We ran PET-MAD-S 1.6 (machine-learned potential) on La3YLu2Se3S3 [No. 8] and found that its shear sound speed (polycrystalline) is 2.360 km s⁻¹ and its Debye temperature from elastic wave velocities is 271.1 K.
When MgLi2SnSe4 [No. 82] is calculated with DFT-PBEsol, the orientationally averaged electronic relative permittivity εr,∞ is 5.541 and the static refractive index n(0) averaged over directions is 2.354.
We ran DFT-r2SCAN on Ba3Lu4O9 [No. 146] (+1.5% shear strain between [1-100] and [0001]) and found that its lowest Γ-point phonon frequency excluding acoustic modes (imaginary reported as negative) is 34.10 cm⁻¹, its orientationally averaged electronic relative permittivity εr,∞ is 4.011 and its static refractive index n(0) averaged over directions is 2.003.
When LiHfPdGa [No. 216] is calculated with SOGGA, the directionally averaged hole effective mass (harmonic mean) is 0.571 m_0, the arithmetic mean of the Voigt and Reuss shear moduli is 70.27 GPa, the aggregate Young's modulus Y (VRH) is 179.6 GPa, the second-order elastic constant C11 is 184.2 GPa and the second-order elastic constant C12 is 110.2 GPa.
When Hf4W [I4/m] is calculated with optB88-vdW, the V/N is 21.0 Å³ per atom.
When LaCd2HgSi [No. 107] is calculated with DFT-r2SCAN, the V/N is 23.4 Å³ per atom.
We ran DFT-r2SCAN on Hf3ZrN4 [P4/mmm] and found that its electron-phonon resistivity at 300 K is 16.6 μΩ cm.
When KBrF6 [No. 148] is calculated with DFT-PBEsol, the total (electronic + ionic) dielectric constant is 10.3.